amorphous Si76Zr24 oxynitride with 25% N
functional: r2SCAN+rVV10
remark: a learned potential made the glass
density d: 3.17 g/cm^3

amorphous Ge37Te38Se25
functional: r2SCAN+rVV10
remark: a learned potential made the glass
volumetric mass density: 5.030 g/cm^3
Young's modulus: 21.764 GPa
mean coordination number (MCN): 2.743
bond length (mean): 2.553 angstrom
formation energy E$_f$: -0.042 eV/atom

amorphous tin aluminum zinc oxide (Al/(Sn+Al+Zn) = 0.24, Zn/(Sn+Al+Zn) = 0.22)
functional: r2SCAN+rVV10
remark: a learned potential made the glass
density d: 5.77 g/cm^3

amorphous Nb47Ti38Si15 oxide
functional: r2SCAN+rVV10
remark: a learned potential made the glass
density d: 3.86 g/cm^3